DFT results

ordered AgAlTe₀.₅Se₁.₅ in C2 / r2SCAN+rVV10 / volume per atom: 25.7 A^3/atom
ordered Cd₀.₂Zn₀.₈Se₀.₈S₀.₂ in Imm2 / Boltzmann equation in r2SCAN / off-diagonal share of the lattice thermal conductivity at 300 K from r2SCAN Boltzmann transport: 1.91 % / κL,max/κL,min (r2SCAN, 300 K): 1.35 / lowest directional κL at 300 K (r2SCAN): 8.19 W/m·K / r2SCAN average phonon linewidth-to-frequency ratio at 300 K: 1.2 % / mean κ_lat at T = 300 K obtained by solving the phonon Boltzmann equation with r2SCAN force constants: 9.53 W/m·K
TlPd2S3 in P-3m1 / HSE06 / calculated min. direct gap: 1.10 eV
Fe₇Ga₃ in C2/m / r2SCAN / volume per atom: 12.4 A^3/atom